With HSE, we obtain for Sb on Ga's site in InGaZnO4 (P2/m) (Ga and Zn ordered in rows, charge +1, spin 1/2, about Cs symmetry, nucleus: Zn with 4 O at 1.95 to 2.03 Å, 3.25 Å from the atom with the most spin, mean of 2 alike) (remark: this charge is never the stable one; the isotropic part lacks core polarization) a ⁶⁷Zn Fermi contact parameter a of 5.94 MHz and a ⁶⁷Zn dipolar hyperfine coupling T (A∥ = a_iso + 2T) of 0.21 MHz.

With r2SCAN on HSE06 geometries, we obtain for a Cu dopant on a Zn site (Cu_Zn) in wurtzite zinc oxide (charge 0, spin 1/2, about Cs symmetry, nucleus: Zn with 4 O at 1.96 to 1.99 Å, 3.17 Å from the atom with the most spin) (remark: its structure isn't quite that of the measured centre; the isotropic part lacks core polarization) a ⁶⁷Zn Fermi contact parameter a of -2.60 MHz and a ⁶⁷Zn dipolar hyperfine coupling T (A∥ = a_iso + 2T) of -0.51 MHz.